Calculated properties

monoclinic zirconium oxide, complex formed by a native O interstitial and Ti substituting for Zr, charge -1, spin 1/2, about C1 symmetry, nucleus: Zr with 7 O at 2.06 to 2.28 Å, 3.2 Å from the atom with the most spin
functional: PBEsol on HSE06 geometries
remark: this charge is never the stable one; the isotropic part is numerically unsure by about 3 MHz; the isotropic part lacks core polarization
isotropic ⁹¹Zr HFCC: 6.06 MHz